[rev-vdW-DF2//r²SCAN+rVV10] bare ruthenium(0001), full inhibitor layer of (tert-butyl)(dimethylamino)dimethylsilane (bound by SiMe2(tBu)(NMe2) → SiC8H20N* + ½ H2), 1.57 nm² supercell, coverage of 1.9 molecules/nm² (remark: r2SCAN+rVV10 missed its lab check on layers' densities and losses): mean reaction energy per molecule = -1.14 eV